First-principles data

With HSE06 (relaxed in HSE06), we obtain for interstitial H in amorphous InGaZnO4 of low density (5.24 g/cm³) (mean over sites) (remark: a learned potential made the glass; not checked against measurements; the RPA puts such levels lower in energy; some of its traps are shallow in r2SCAN, and may ionise in a larger cell) a trap depth Ec − Et (+/-) of -0.38 eV and an energy of the conduction band minimum relative to the (+1/-1) transition level, after any downhill hop at each charge of -0.38 eV.